BiSc6Se5 (#12) was studied in r2SCAN, where its total magnetic moment per atom equals 0.0 μ_B/atom.
Within HSE06, AgCd2GaO4 (#121) is found to have a HSE06 hole complexity factor of 4.0, a smallest eigenvalue of the HSE06 hole effective mass tensor of 2.07 m₀, a maximum effective mass of holes over all directions with the HSE06 hybrid functional of 28.01 m₀, a minimum vertical separation between the two highest valence bands near the VBM (HSE06) of 0.69 eV, an assured HSE06 complexity factor for holes of 4.0 and an assured HSE06 hole DOS effective mass of 6.32 m₀.
Within r2SCAN, Er2CuSe (#63) is found to have an average volume per atom of 22 Å³/atom.
Within HSE06, AlSiCN (#29) is found to have a computed minimum direct energy gap of 4.34 eV.
Within r2SCAN+rVV10, the LiCaAs (210) surface (#62) is found to have an ionisation energy of 4.3 eV.
dysprosium dialuminide (#227) was studied in PBEsol, where its intrinsic (phonon-limited) resistivity along the easy transport direction at 300 K equals 46.62 μΩ-cm, its ratio of the largest to the smallest principal resistivity equals 1.00, its phonon-limited electrical resistivity at 77 K from the Ziman formula equals 6.63 μΩ-cm, its relative temperature coefficient of the electron-phonon resistivity, d(ln ρ)/dT, at 300 K equals 0.373 % per K, its electron momentum relaxation time at 300 K (Drude model) equals 8.4 fs and its DFT-PBEsol intraband plasma frequency equals 3.53 eV.
Within r2SCAN, from the Fermi surface, V3B2 (#127) is found to have an average plasma frequency of 4.01 eV.
KMn3O6 (#15) was studied in r2SCAN+U, where its bulk modulus B_0 equals 60 GPa.
the CaZnSi2O6 clinopyroxene (22-1) surface was studied in r2SCAN, where its surface formation energy equals 1.1 J/m².
YSc2S3 (#164) was studied in r2SCAN, where its ρ_calc equals 4.05 g/cc, its energy above the convex hull of competing phases equals 23 meV/atom, its cohesive energy (E_coh) equals 5.65 eV/atom and its Fermi-level density of states equals 0.49 per eV per atom.
β-iron monoboride (double counting: fixed, bands: r2scan, kelvin: 600) was studied in r2SCAN+DMFT at 600 K with a fixed double counting, paramagnetic, with an assumed rate for phonons, where its paramagnetic-state thermoelectric power at 600 K from dynamical mean-field theory equals 23 μV/K.
The (100) surface of La3Sc5O12 (Ia-3d) was studied in r2SCAN, where its surface formation energy equals 1.3 J/m².